Relaxed structures from a DFT study of Mo substituting for Al at the Σ5 (310)[001] symmetric tilt grain boundary in θ-CuAl2

They can include metastable forms and reference structures, such as a clean host or a free molecule. Learned potentials proposed many of the starting structures, and made any amorphous part.

A periodic cell (Al111Cu56Mo), relaxed in r2SCAN with the first 28 atoms held:
168
Lattice="9.5995 0 0 -2.3999 9.4891 0 0 0 26.7024" pbc="T T T"
Cu 1.197 1.057 0
Cu 3.603 1.057 0
Cu 5.996 1.057 0
Cu 8.403 1.057 0
Al 0 3.394 0
Al 4.8 3.394 0
Al 2.4 5.23 0
Al 7.2 5.23 0
Al 0 6.384 0
Al 4.8 6.384 0
Al 2.4 8.301 0
Al 7.2 8.301 0
Al 0 8.804 1.514
Al 4.8 8.804 1.514
Al 2.4 2.554 1.641
Al 7.2 2.554 1.641
Cu -1.173 4.744 1.987
Cu 1.174 4.744 1.987
Cu 3.627 4.744 1.987
Cu 5.973 4.744 1.987
Cu -1.173 4.744 24.716
Cu 1.174 4.744 24.716
Cu 3.627 4.744 24.716
Cu 5.973 4.744 24.716
Al 2.4 2.554 25.062
Al 7.2 2.554 25.062
Al 0 8.804 25.188
Al 4.8 8.804 25.188
Al 0 0.73 2.245
Al 4.801 0.729 2.247
Al 2.397 6.947 2.274
Al 7.202 6.946 2.276
Al -0.003 3.116 3.521
Al 4.793 3.117 3.516
Al 0 6.301 3.624
Al 4.798 6.301 3.621
Cu -1.198 8.562 3.789
Cu 1.192 8.561 3.791
Cu 3.601 8.559 3.787
Cu 5.994 8.56 3.788
Al 2.396 1.305 4.079
Al 7.199 1.301 4.079
Al 2.395 4.5 4.218
Al 7.196 4.497 4.215
Al 2.384 6.933 5.387
Al 7.187 6.927 5.377
Al -0.004 0.591 5.467
Al 4.795 0.595 5.459
Cu 1.193 2.83 5.734
Cu 3.591 2.828 5.729
Cu 5.993 2.829 5.729
Cu 8.389 2.827 5.735
Al -0.013 5.073 6.011
Al 4.786 5.075 6.006
Al 4.791 8.278 6.045
Al -0.017 8.27 6.054
Al 2.377 1.186 7.281
Al 7.189 1.182 7.283
Al 2.388 4.402 7.346
Al 7.18 4.406 7.345
Cu -1.222 6.644 7.624
Cu 1.179 6.643 7.64
Cu 3.578 6.652 7.63
Cu 5.979 6.654 7.617
Al 2.374 8.877 7.877
Al 7.186 8.882 7.894
Al -0.015 2.526 7.972
Al 4.784 2.543 7.967
Al -0.024 4.962 9.148
Al 4.772 4.98 9.138
Al -0.017 8.155 9.296
Al 4.769 8.184 9.262
Cu 3.568 0.902 9.522
Cu 5.983 0.913 9.524
Cu 1.188 0.891 9.575
Cu 8.367 0.906 9.574
Al 2.393 3.157 9.712
Al 7.16 3.172 9.71
Al 7.179 6.339 9.839
Al 2.366 6.383 9.876
Al -0.025 2.479 11.065
Al 4.771 2.507 11.067
Al 7.169 8.713 11.106
Al 2.369 8.799 11.141
Cu 3.548 4.729 11.34
Cu 1.203 4.655 11.38
Cu 5.992 4.738 11.352
Cu 8.338 4.66 11.389
Al -0.031 6.839 11.723
Al 4.772 6.9 11.683
Al 2.414 0.604 11.854
Al 7.126 0.591 11.851
Mo 4.769 1.264 13.349
Al 2.445 3.012 13.349
Al -0.026 1.087 13.354
Al 7.092 3.012 13.354
Al -0.028 4.064 13.354
Al 4.764 4.146 13.354
Al 2.386 5.986 13.353
Al 7.149 6.008 13.352
Cu -1.237 8.348 13.352
Cu 1.168 8.304 13.353
Cu 3.564 8.298 13.355
Cu 5.974 8.347 13.355
Al 2.414 0.604 14.85
Al 7.125 0.594 14.856
Al -0.037 6.84 14.982
Al 4.766 6.895 15.022
Cu 1.197 4.658 15.327
Cu 8.333 4.662 15.316
Cu 3.541 4.729 15.365
Cu 5.987 4.737 15.356
Al -0.029 2.48 15.639
Al 4.761 2.505 15.635
Al 7.171 8.714 15.602
Al 2.362 8.803 15.565
Al 2.362 6.382 16.832
Al 7.176 6.339 16.867
Al 2.385 3.155 16.992
Al 7.147 3.172 16.997
Cu 1.181 0.892 17.128
Cu 8.36 0.907 17.131
Cu 3.56 0.901 17.183
Cu 5.976 0.911 17.181
Al -0.019 8.156 17.408
Al 4.765 8.186 17.446
Al -0.029 4.966 17.558
Al 4.765 4.981 17.567
Al -0.019 2.528 18.73
Al 4.781 2.543 18.735
Al 2.365 8.876 18.828
Al 7.179 8.882 18.812
Cu -1.226 6.648 19.08
Cu 1.175 6.643 19.064
Cu 3.574 6.653 19.077
Cu 5.974 6.653 19.09
Al 2.37 1.187 19.421
Al 7.183 1.182 19.422
Al 2.384 4.403 19.355
Al 7.178 4.408 19.362
Al -0.015 8.273 20.648
Al -0.018 5.072 20.691
Al 4.779 5.075 20.7
Al 4.789 8.277 20.66
Cu 1.19 2.831 20.97
Cu 3.587 2.826 20.97
Cu 5.989 2.83 20.976
Cu 8.386 2.825 20.967
Al -0.006 0.591 21.236
Al 4.795 0.594 21.245
Al 2.382 6.933 21.317
Al 7.185 6.926 21.326
Al 2.394 4.497 22.485
Al 7.196 4.496 22.488
Al 2.392 1.304 22.623
Al 7.195 1.302 22.626
Cu -1.198 8.561 22.912
Cu 1.191 8.561 22.914
Cu 3.601 8.557 22.916
Cu 5.995 8.561 22.918
Al 0.002 6.299 23.076
Al 4.8 6.3 23.08
Al -0.006 3.117 23.182
Al 4.792 3.119 23.186
Al 2.398 6.947 24.43
Al 7.201 6.945 24.427
Al -0.001 0.728 24.457
Al 4.801 0.726 24.455

A periodic cell (Al111Cu56Mo), relaxed in r2SCAN with the first 28 atoms held:
168
Lattice="9.5995 0 0 -2.3999 9.4891 0 0 0 26.7024" pbc="T T T"
Cu 1.197 1.057 0
Cu 3.603 1.057 0
Cu 5.996 1.057 0
Cu 8.403 1.057 0
Al 0 3.394 0
Al 4.8 3.394 0
Al 2.4 5.23 0
Al 7.2 5.23 0
Al 0 6.384 0
Al 4.8 6.384 0
Al 2.4 8.301 0
Al 7.2 8.301 0
Al 0 8.804 1.514
Al 4.8 8.804 1.514
Al 2.4 2.554 1.641
Al 7.2 2.554 1.641
Cu -1.173 4.744 1.987
Cu 1.174 4.744 1.987
Cu 3.627 4.744 1.987
Cu 5.973 4.744 1.987
Cu -1.173 4.744 24.716
Cu 1.174 4.744 24.716
Cu 3.627 4.744 24.716
Cu 5.973 4.744 24.716
Al 2.4 2.554 25.062
Al 7.2 2.554 25.062
Al 0 8.804 25.188
Al 4.8 8.804 25.188
Al 0.001 0.719 2.243
Al 4.799 0.718 2.248
Al 2.399 6.944 2.274
Al 7.196 6.943 2.272
Al -0.012 3.107 3.512
Al 4.796 3.105 3.511
Al -0.006 6.292 3.618
Al 4.8 6.295 3.623
Cu -1.201 8.544 3.787
Cu 1.191 8.547 3.79
Cu 3.597 8.545 3.796
Cu 5.99 8.549 3.793
Al 2.393 1.293 4.065
Al 7.192 1.289 4.076
Al 2.392 4.489 4.208
Al 7.195 4.484 4.215
Al 2.385 6.91 5.393
Al 7.177 6.904 5.386
Al -0.006 0.577 5.453
Al 4.785 0.576 5.461
Cu 1.185 2.823 5.711
Cu 3.584 2.823 5.714
Cu 5.986 2.815 5.735
Cu 8.382 2.81 5.735
Al -0.025 5.057 6.003
Al 4.78 5.064 6.012
Al -0.02 8.233 6.051
Al 4.782 8.232 6.059
Al 2.373 1.168 7.232
Al 7.175 1.155 7.266
Al 2.375 4.38 7.344
Al 7.176 4.366 7.379
Cu -1.233 6.606 7.631
Cu 1.17 6.604 7.638
Cu 3.566 6.615 7.654
Cu 5.975 6.612 7.651
Al -0.022 2.533 7.948
Al 4.774 2.515 7.945
Al 2.364 8.843 7.87
Al 7.174 8.845 7.868
Al -0.02 4.976 9.172
Al 4.748 4.952 9.163
Al 4.764 8.134 9.292
Al -0.032 8.155 9.259
Cu 1.181 0.904 9.455
Cu 3.553 0.899 9.456
Cu 5.972 0.865 9.508
Cu 8.363 0.871 9.505
Al 2.369 3.132 9.713
Al 7.162 3.119 9.737
Al 2.353 6.395 9.909
Al 7.179 6.425 9.901
Al -0.047 2.47 11.023
Al 4.776 2.47 11.028
Al -2.216 8.926 11.149
Al 2.146 8.912 11.145
Cu 1.196 4.663 11.424
Cu 3.528 4.673 11.418
Cu 5.986 4.703 11.358
Cu 8.342 4.694 11.358
Al -0.044 6.921 11.723
Al 4.773 6.917 11.72
Al 7.163 0.56 11.752
Mo 2.364 1.439 12.007
Al 7.151 3.008 13.099
Cu 3.553 8.439 13.331
Cu 5.98 8.45 13.333
Al -0.024 1.218 13.369
Al 4.75 1.206 13.363
Al -0.119 4.345 13.411
Al 4.838 4.371 13.41
Al 7.166 6.106 13.362
Al 2.355 6.163 13.352
Cu -1.225 8.464 13.358
Cu 1.145 8.454 13.352
Al 2.366 3.33 13.708
Al 2.368 0.694 14.798
Al 7.161 0.685 14.864
Al -0.033 7.007 15.033
Al 4.762 7.009 15.008
Cu 1.176 4.82 15.374
Cu 3.553 4.818 15.382
Cu 5.999 4.848 15.424
Cu 8.325 4.849 15.419
Al -0.095 2.613 15.649
Al 4.83 2.608 15.637
Al 2.356 8.806 15.594
Al 7.166 8.817 15.588
Al 2.358 6.442 16.891
Al 7.179 6.469 16.921
Al 2.363 3.223 16.96
Al 7.166 3.232 16.995
Cu 1.176 0.974 17.093
Cu 3.562 0.98 17.095
Cu 5.973 0.966 17.153
Cu 8.357 0.965 17.152
Al 4.765 8.229 17.45
Al -0.023 8.228 17.462
Al -0.025 5.04 17.608
Al 4.757 5.046 17.608
Al -0.02 2.581 18.727
Al 4.776 2.583 18.732
Al 2.362 8.941 18.815
Al 7.175 8.931 18.799
Cu -1.224 6.694 19.123
Cu 1.173 6.691 19.111
Cu 3.571 6.706 19.102
Cu 5.973 6.699 19.112
Al 2.382 4.441 19.349
Al 2.379 1.231 19.378
Al 7.173 1.233 19.405
Al 7.179 4.446 19.373
Al -0.015 5.1 20.716
Al 4.773 5.104 20.706
Al -0.012 8.332 20.652
Al 4.786 8.331 20.657
Cu 1.189 2.851 20.957
Cu 3.584 2.851 20.958
Cu 5.989 2.86 20.974
Cu 8.385 2.851 20.967
Al -0.01 0.616 21.238
Al 4.791 0.624 21.242
Al 2.382 6.956 21.333
Al 7.181 6.956 21.343
Al 2.394 4.511 22.485
Al 7.197 4.512 22.493
Al 2.39 1.326 22.621
Al 7.19 1.325 22.625
Cu -1.2 8.579 22.911
Cu 1.191 8.58 22.914
Cu 3.599 8.578 22.914
Cu 5.99 8.582 22.919
Al 0.001 6.316 23.097
Al 4.797 6.318 23.093
Al -0.006 3.125 23.178
Al 4.793 3.125 23.18
Al 2.397 6.954 24.429
Al 7.197 6.955 24.43
Al 0 0.741 24.459
Al 4.799 0.738 24.457

A periodic cell (Al111Cu56Mo, net moment 1.1 μB), relaxed in r2SCAN with the first 28 atoms held:
168
Lattice="9.5995 0 0 -2.3999 9.4891 0 0 0 26.7024" pbc="T T T"
Cu 1.197 1.057 0
Cu 3.603 1.057 0
Cu 5.996 1.057 0
Cu 8.403 1.057 0
Al 0 3.394 0
Al 4.8 3.394 0
Al 2.4 5.23 0
Al 7.2 5.23 0
Al 0 6.384 0
Al 4.8 6.384 0
Al 2.4 8.301 0
Al 7.2 8.301 0
Al 0 8.804 1.514
Al 4.8 8.804 1.514
Al 2.4 2.554 1.641
Al 7.2 2.554 1.641
Cu -1.173 4.744 1.987
Cu 1.174 4.744 1.987
Cu 3.627 4.744 1.987
Cu 5.973 4.744 1.987
Cu -1.173 4.744 24.716
Cu 1.174 4.744 24.716
Cu 3.627 4.744 24.716
Cu 5.973 4.744 24.716
Al 2.4 2.554 25.062
Al 7.2 2.554 25.062
Al 0 8.804 25.188
Al 4.8 8.804 25.188
Al 0 0.726 2.245
Al 4.798 0.727 2.245
Al 2.397 6.949 2.276
Al 7.198 6.949 2.275
Al -0.006 3.114 3.517
Al 4.792 3.115 3.52
Al -0.002 6.302 3.616
Al 4.795 6.302 3.622
Cu -1.201 8.56 3.791
Cu 1.191 8.563 3.792
Cu 3.598 8.563 3.796
Cu 5.989 8.565 3.795
Al 2.393 1.307 4.081
Al 7.196 1.309 4.076
Al 2.395 4.499 4.219
Al 7.197 4.497 4.216
Al 2.387 6.934 5.383
Al 7.179 6.931 5.384
Al -0.01 0.591 5.467
Al 4.793 0.597 5.468
Cu 1.188 2.832 5.737
Cu 3.588 2.835 5.74
Cu 5.989 2.833 5.734
Cu 8.385 2.826 5.738
Al -0.023 5.074 6.001
Al 4.782 5.085 6.009
Al -0.017 8.276 6.049
Al 4.784 8.291 6.065
Al 2.381 1.189 7.285
Al 7.175 1.201 7.311
Al 7.18 4.41 7.347
Al 2.377 4.411 7.352
Cu -1.225 6.648 7.619
Cu 1.173 6.648 7.612
Cu 3.574 6.662 7.628
Cu 5.975 6.658 7.636
Al 2.381 8.895 7.892
Al 7.167 8.887 7.895
Al -0.021 2.552 7.97
Al 4.781 2.557 7.971
Al -0.025 4.99 9.145
Al 4.773 4.996 9.146
Al -0.026 8.171 9.278
Al 4.764 8.19 9.297
Cu 1.177 0.909 9.528
Cu 3.573 0.919 9.531
Cu 8.365 0.941 9.585
Cu 5.976 0.96 9.593
Al 2.378 3.171 9.742
Al 7.174 3.205 9.752
Al 2.365 6.398 9.833
Al 7.185 6.372 9.853
Al 0.04 2.549 11.067
Al 4.699 2.57 11.104
Al 2.356 8.774 11.101
Al 7.197 8.773 11.108
Cu 1.208 4.752 11.337
Cu 3.547 4.779 11.332
Cu 8.356 4.725 11.401
Cu 6.008 4.751 11.386
Al -0.022 6.919 11.706
Al 4.785 6.952 11.736
Al 2.386 0.679 11.806
Al 7.173 0.752 11.868
Mo 2.443 2.939 13.349
Al 7.172 6.122 13.349
Al 0.098 1.193 13.353
Al 4.688 1.173 13.353
Al 7.173 3.206 13.355
Al 0.072 4.168 13.354
Al 4.716 4.285 13.353
Al 2.371 6.008 13.352
Cu -1.222 8.392 13.351
Cu 1.19 8.363 13.351
Cu 3.569 8.465 13.353
Cu 5.982 8.5 13.351
Al 7.176 0.752 14.836
Al 2.381 0.677 14.895
Al -0.026 6.918 14.996
Al 4.784 6.955 14.971
Cu 8.352 4.729 15.302
Cu 6.005 4.755 15.322
Cu 1.205 4.752 15.367
Cu 3.544 4.779 15.373
Al 0.03 2.55 15.636
Al 4.698 2.572 15.605
Al 2.353 8.779 15.603
Al 7.188 8.781 15.592
Al 2.361 6.399 16.869
Al 7.183 6.376 16.852
Al 2.371 3.171 16.965
Al 7.167 3.207 16.958
Cu 8.358 0.944 17.121
Cu 5.97 0.962 17.111
Cu 1.172 0.911 17.171
Cu 3.567 0.92 17.172
Al -0.026 8.173 17.426
Al 4.763 8.195 17.408
Al -0.031 4.996 17.558
Al 4.772 4.996 17.562
Al -0.023 2.557 18.731
Al 4.777 2.558 18.732
Al 2.373 8.899 18.813
Al 7.162 8.891 18.809
Cu 1.17 6.649 19.091
Cu -1.228 6.652 19.085
Cu 3.571 6.665 19.075
Cu 5.972 6.663 19.07
Al 2.378 1.188 19.418
Al 7.17 1.202 19.394
Al 2.38 4.412 19.353
Al 7.177 4.416 19.358
Al 4.783 8.294 20.64
Al -0.028 5.076 20.703
Al 4.779 5.087 20.695
Al -0.016 8.28 20.652
Cu 1.185 2.833 20.966
Cu 3.584 2.835 20.965
Cu 5.987 2.838 20.968
Cu 8.383 2.828 20.963
Al -0.01 0.593 21.235
Al 4.792 0.6 21.235
Al 2.385 6.936 21.321
Al 7.176 6.931 21.319
Al 2.395 4.5 22.484
Al 7.196 4.497 22.487
Al 2.389 1.307 22.622
Al 7.19 1.31 22.623
Cu -1.201 8.56 22.91
Cu 1.191 8.564 22.913
Cu 3.598 8.564 22.906
Cu 5.99 8.566 22.911
Al -0.001 6.301 23.086
Al 4.797 6.304 23.081
Al -0.007 3.119 23.184
Al 4.794 3.119 23.183
Al 2.399 6.948 24.427
Al 7.196 6.947 24.427
Al 0 0.73 24.457
Al 4.801 0.728 24.456

A periodic cell (Al111Cu56Mo), relaxed in r2SCAN with the first 28 atoms held:
168
Lattice="9.5995 0 0 -2.3999 9.4891 0 0 0 26.7024" pbc="T T T"
Cu 1.197 1.057 0
Cu 3.603 1.057 0
Cu 5.996 1.057 0
Cu 8.403 1.057 0
Al 0 3.394 0
Al 4.8 3.394 0
Al 2.4 5.23 0
Al 7.2 5.23 0
Al 0 6.384 0
Al 4.8 6.384 0
Al 2.4 8.301 0
Al 7.2 8.301 0
Al 0 8.804 1.514
Al 4.8 8.804 1.514
Al 2.4 2.554 1.641
Al 7.2 2.554 1.641
Cu -1.173 4.744 1.987
Cu 1.174 4.744 1.987
Cu 3.627 4.744 1.987
Cu 5.973 4.744 1.987
Cu -1.173 4.744 24.716
Cu 1.174 4.744 24.716
Cu 3.627 4.744 24.716
Cu 5.973 4.744 24.716
Al 2.4 2.554 25.062
Al 7.2 2.554 25.062
Al 0 8.804 25.188
Al 4.8 8.804 25.188
Al 0 0.73 2.242
Al 4.801 0.735 2.248
Al 2.399 6.943 2.266
Al 7.195 6.947 2.272
Al -0.008 3.108 3.517
Al 4.793 3.116 3.54
Al -0.001 6.302 3.605
Al 4.795 6.293 3.621
Cu 3.6 8.548 3.782
Cu -1.199 8.558 3.784
Cu 1.19 8.557 3.776
Cu 5.99 8.555 3.791
Al 2.398 1.306 4.076
Al 7.192 1.305 4.08
Al 2.397 4.482 4.216
Al 7.193 4.49 4.224
Al -0.009 0.599 5.443
Al 4.791 0.587 5.439
Al 2.386 6.916 5.37
Al 7.182 6.931 5.38
Cu 1.193 2.832 5.725
Cu 8.382 2.827 5.733
Cu 3.59 2.821 5.768
Cu 5.984 2.824 5.772
Al -0.022 5.06 6.001
Al 4.782 5.058 6.011
Al 4.783 8.249 6.048
Al -0.014 8.263 6.039
Al 2.369 1.177 7.261
Al 7.19 1.166 7.267
Al 2.365 4.353 7.418
Al 7.191 4.36 7.431
Cu -1.227 6.641 7.601
Cu 1.175 6.617 7.593
Cu 3.581 6.593 7.62
Cu 5.97 6.619 7.628
Al 2.381 8.834 7.82
Al 7.173 8.872 7.85
Al 4.782 2.521 8.042
Al -0.019 2.564 7.955
Al -0.029 4.987 9.134
Al 4.773 4.947 9.201
Al -0.037 8.166 9.228
Al 4.781 8.168 9.24
Cu 3.563 0.845 9.461
Cu 5.987 0.846 9.47
Cu 1.171 0.927 9.501
Cu 8.377 0.934 9.509
Al 7.192 6.429 9.827
Al 2.352 6.472 9.827
Al 2.473 3.151 9.851
Al 7.068 3.157 9.855
Al -0.028 2.602 10.976
Al 7.171 8.83 11.087
Mo 4.764 2.484 11.201
Al 2.379 8.89 11.162
Cu 1.181 4.83 11.361
Cu 8.355 4.811 11.371
Cu 3.534 4.924 11.366
Cu 6.003 4.905 11.379
Al 2.435 0.724 11.746
Al -0.026 6.998 11.726
Al 7.109 0.745 11.765
Al 4.765 7.046 11.768
Al 2.47 3.115 12.98
Al 7.063 3.129 13.041
Al -0.007 1.283 13.318
Al -0.024 4.132 13.343
Al 4.757 4.293 13.327
Cu -1.23 8.522 13.326
Cu 5.97 8.562 13.347
Al 4.761 1.229 13.412
Al 2.374 6.128 13.386
Al 7.164 6.15 13.366
Cu 1.174 8.446 13.38
Cu 3.573 8.482 13.412
Al 2.387 0.787 14.864
Al 7.154 0.823 14.864
Al -0.047 6.97 14.972
Al 4.789 6.975 14.992
Cu 1.182 4.783 15.338
Cu 3.539 4.766 15.334
Cu 5.996 4.777 15.318
Cu 8.353 4.792 15.322
Al 2.37 8.811 15.622
Al 7.167 8.847 15.573
Al -0.031 2.572 15.65
Al 4.774 2.584 15.681
Al 7.162 6.433 16.835
Al 2.379 6.403 16.859
Al 2.361 3.22 16.972
Al 7.177 3.234 16.966
Cu 1.18 0.96 17.137
Cu 8.361 0.967 17.142
Cu 3.567 0.951 17.173
Cu 5.975 0.957 17.173
Al -0.023 8.21 17.419
Al 4.77 8.218 17.427
Al -0.037 5.035 17.565
Al 4.777 5.029 17.552
Al -0.019 2.584 18.733
Al 4.78 2.59 18.735
Al 2.37 8.916 18.829
Al 7.172 8.93 18.815
Cu -1.225 6.695 19.075
Cu 1.174 6.681 19.081
Cu 3.579 6.681 19.083
Cu 5.976 6.685 19.074
Al 2.377 1.226 19.409
Al 7.182 1.225 19.41
Al 2.383 4.434 19.352
Al 7.185 4.44 19.351
Al 4.789 8.309 20.647
Al -0.02 5.1 20.69
Al 4.783 5.103 20.698
Al -0.012 8.311 20.651
Cu 1.192 2.854 20.97
Cu 3.589 2.851 20.966
Cu 5.991 2.858 20.968
Cu 8.387 2.854 20.965
Al -0.007 0.615 21.238
Al 4.797 0.615 21.247
Al 2.385 6.953 21.318
Al 7.185 6.95 21.314
Al 2.397 4.513 22.485
Al 7.198 4.516 22.485
Al 2.394 1.319 22.62
Al 7.195 1.322 22.623
Cu -1.199 8.571 22.91
Cu 1.193 8.573 22.916
Cu 3.604 8.573 22.91
Cu 5.993 8.574 22.912
Al 0.002 6.309 23.083
Al 4.8 6.313 23.089
Al -0.006 3.124 23.18
Al 4.795 3.126 23.181
Al 2.401 6.953 24.43
Al 7.199 6.952 24.428
Al 0.003 0.735 24.457
Al 4.801 0.736 24.456

A periodic cell (Al111Cu56Mo), relaxed in r2SCAN with the first 28 atoms held:
168
Lattice="9.5995 0 0 -2.3999 9.4891 0 0 0 26.7024" pbc="T T T"
Cu 1.197 1.057 0
Cu 3.603 1.057 0
Cu 5.996 1.057 0
Cu 8.403 1.057 0
Al 0 3.394 0
Al 4.8 3.394 0
Al 2.4 5.23 0
Al 7.2 5.23 0
Al 0 6.384 0
Al 4.8 6.384 0
Al 2.4 8.301 0
Al 7.2 8.301 0
Al 0 8.804 1.514
Al 4.8 8.804 1.514
Al 2.4 2.554 1.641
Al 7.2 2.554 1.641
Cu -1.173 4.744 1.987
Cu 1.174 4.744 1.987
Cu 3.627 4.744 1.987
Cu 5.973 4.744 1.987
Cu -1.173 4.744 24.716
Cu 1.174 4.744 24.716
Cu 3.627 4.744 24.716
Cu 5.973 4.744 24.716
Al 2.4 2.554 25.062
Al 7.2 2.554 25.062
Al 0 8.804 25.188
Al 4.8 8.804 25.188
Al -0.001 0.733 2.243
Al 4.799 0.729 2.243
Al 2.396 6.961 2.284
Al 7.199 6.958 2.274
Al -0.011 3.121 3.512
Al 4.797 3.128 3.507
Al -0.007 6.314 3.617
Al 4.8 6.325 3.609
Cu -1.202 8.576 3.79
Cu 1.191 8.584 3.813
Cu 3.595 8.587 3.811
Cu 5.991 8.583 3.789
Al 2.39 1.323 4.08
Al 7.19 1.332 4.085
Al 2.392 4.522 4.204
Al 7.197 4.545 4.219
Al 2.386 6.949 5.383
Al 7.18 6.977 5.405
Al -0.01 0.622 5.464
Al 4.789 0.626 5.508
Cu 1.186 2.863 5.723
Cu 3.583 2.871 5.698
Cu 5.987 2.888 5.71
Cu 8.385 2.871 5.734
Al -0.03 5.118 6.016
Al 4.789 5.127 6.005
Al -0.014 8.315 6.058
Al 4.782 8.32 6.052
Al 2.374 1.255 7.272
Al 7.18 1.256 7.271
Al 2.378 4.457 7.325
Al 7.176 4.481 7.341
Cu 1.171 6.683 7.61
Cu 3.577 6.691 7.608
Cu -1.222 6.734 7.66
Cu 5.964 6.741 7.66
Al 4.775 2.65 7.917
Al 7.172 8.961 7.909
Al -0.021 2.606 7.956
Al 2.372 8.911 7.974
Al -0.012 5.037 9.133
Al 4.749 5.045 9.136
Al 0.024 8.269 9.324
Al 4.716 8.268 9.336
Cu 8.375 0.997 9.549
Cu 3.547 1.055 9.462
Cu 5.997 1.061 9.459
Cu 1.164 0.985 9.552
Al 2.355 3.235 9.703
Al 7.184 3.264 9.72
Al 2.377 6.439 9.867
Al 7.158 6.432 9.862
Al 4.781 2.494 11.046
Mo 2.37 8.809 11.034
Al -0.046 2.56 11.108
Al 7.167 8.816 11.131
Cu 1.197 4.74 11.348
Cu 3.549 4.697 11.361
Cu 5.98 4.779 11.368
Cu 8.349 4.825 11.357
Al 0.098 6.988 11.73
Al 4.648 6.964 11.726
Al 2.412 0.554 11.798
Al 7.129 0.557 11.799
Al -0.039 1.119 13.345
Al 4.774 1.051 13.295
Al 2.32 3.031 13.299
Al 7.215 3.032 13.313
Al 4.764 4.094 13.331
Al -0.026 4.302 13.34
Al 2.375 6.055 13.338
Al 7.154 6.047 13.377
Cu -1.241 8.37 13.386
Cu 5.977 8.356 13.381
Cu 3.565 8.346 13.457
Cu 1.169 8.362 13.464
Al 2.363 0.63 14.886
Al 7.173 0.603 14.894
Al 4.769 6.838 15.009
Al -0.039 6.86 15.022
Cu 3.541 4.64 15.318
Cu 5.987 4.644 15.313
Cu 1.195 4.659 15.349
Cu 8.341 4.659 15.339
Al 4.768 2.428 15.602
Al -0.03 2.462 15.615
Al 7.171 8.694 15.622
Al 2.367 8.697 15.662
Al 2.376 6.279 16.878
Al 7.165 6.281 16.865
Al 2.368 3.115 16.978
Al 7.167 3.119 16.975
Cu 1.175 0.864 17.154
Cu 3.566 0.87 17.169
Cu 5.976 0.871 17.167
Cu 8.366 0.863 17.156
Al -0.024 8.123 17.444
Al 4.769 8.118 17.428
Al -0.034 4.926 17.574
Al 4.77 4.926 17.558
Al -0.019 2.497 18.737
Al 4.785 2.501 18.743
Al 2.377 8.835 18.834
Al 7.169 8.831 18.82
Cu -1.222 6.604 19.085
Cu 1.175 6.599 19.097
Cu 3.577 6.6 19.093
Cu 5.971 6.597 19.079
Al 2.38 1.154 19.416
Al 7.179 1.152 19.419
Al 2.383 4.361 19.357
Al 7.185 4.36 19.353
Al 4.785 8.242 20.649
Al -0.02 5.033 20.706
Al 4.782 5.035 20.704
Al -0.011 8.243 20.652
Cu 1.191 2.793 20.974
Cu 3.59 2.792 20.973
Cu 5.992 2.797 20.977
Cu 8.388 2.79 20.974
Al -0.007 0.56 21.235
Al 4.796 0.563 21.243
Al 2.386 6.9 21.331
Al 7.185 6.904 21.319
Al 2.398 4.465 22.49
Al 7.197 4.471 22.488
Al 2.394 1.281 22.632
Al 7.194 1.283 22.636
Cu -1.198 8.539 22.911
Cu 1.192 8.541 22.917
Cu 3.603 8.539 22.915
Cu 5.992 8.54 22.912
Al 0.001 6.285 23.077
Al 4.799 6.283 23.078
Al -0.004 3.103 23.191
Al 4.795 3.104 23.19
Al 2.399 6.938 24.436
Al 7.198 6.941 24.433
Al 0.002 0.71 24.453
Al 4.801 0.713 24.455
